DFT results

[DFT-r2SCAN] Hf6Co16Ga7 in Fm-3m: magnetic moment = 0.00 Bohr magnetons per atom